First-principles data

According to DFT-r2SCAN, WMoRhAl5 (P4/mmm, no. 123) has an average DOS within approximately ±0.4 eV of the Fermi level of 0.592 states/eV per atom.

According to DFT-HSE06, HfTiNi2Si2 (R3m, no. 160) has a calculated width of the largest electronic gap close to E_F of 0.949 eV and a calculated HOMO-LUMO energy gap ΔE_HL of 0.949 eV.